Al2InScN4 [P2/m, #10] | GGA-PBEsol | theoretical energy band gap 1.81 eV
Fe2SbPSe6, sheet | GGA-PBE | DOS within ~0.2 eV of EF 0.829 states/eV per atom | near-EF spin polarization -88.71 % | highest spin moment of any atom 0.917 μB
Zn2SSe [P3m1] | GGA-PBEsol | polycrystalline shear modulus in the Voigt-Reuss-Hill approximation 31.29 GPa | VRH Young's modulus 81.93 GPa | C11 116.1 GPa | C12 54.62 GPa | C13 42.52 GPa
Ni3RuGe4 [Pm, #6], uniaxial strain ε = +3.6% along [001] | GGA-PBEsol | longest Ni bond length in the first coordination shell 2.936 Å | average strain perpendicular to the loading direction -1.120 %
NbTiO4 [Cmmm, #65] | AM05 | DOS within ~0.2 eV of EF 0.594 states/eV per atom
MoGeSi [I4mm], +0.8% biaxial strain in the (001) plane | RPBE | average volume per atom 15.1 Å³ per atom
MnFe2Co9 [P4/mmm] | MEAM (force field) (remark: without LO-TO splitting) | highest Γ-point phonon frequency 278 1/cm
YScN2 [C2/m, #12] | GGA-PBEsol | density ρ 5.266 g/cm^3 | average nearest-neighbour interatomic distance 2.263 Å | a-axis lattice constant 10.95 Å | b lattice parameter 3.311 Å | unit cell dimension c 9.322 Å | β angle of the conventional unit cell 115.0 deg
Nb2InScS4Se4, sheet | GGA-PBEsol (remark: doubtful) | WF 5.57 eV
LaYAl2O6 [R32] | r²SCAN | theoretical energy band gap 5.07 eV
AlBP2 [P3m1], -1% biaxial strain in the (0001) plane | GGA-PBE | CBM effective mass 0.42 m₀
InGaO3 [R3, #146] | GGA-PBEsol | density ρ 6.675 g/cm^3 | average nearest-neighbour interatomic distance 2.002 Å | a-axis lattice constant 5.346 Å | unit cell dimension c 14.02 Å | avg. NN distance at the In site (6 neighbors) 2.198 Å
Fe2BiLaO6 [R3, #146] | CHGNet 0.3.0 (machine-learned potential) | polycrystalline shear modulus in the Voigt-Reuss-Hill approximation 40.85 GPa | VRH Young's modulus 106.4 GPa | C11 175.6 GPa | C12 95.70 GPa | C13 52.36 GPa | C33 105.2 GPa
PtSnS4 [C2/m, #12] | GGA-PBE (remark: doubtful: it includes the strain energy of another functional's geometry) | formation energy -0.37 eV atom⁻¹
HfSiC2 [Pm, #6] | GGA-PBEsol | average volume per atom 11.5 Å³ per atom
LuTaO4 [P-4m2] | GGA-PBEsol | a-axis lattice constant 3.533 Å | density ρ 10.55 g/cm^3 | average nearest-neighbour interatomic distance 2.068 Å; vs experiment: LuTaO4 (phase not stated): density = 9.75 g/cm³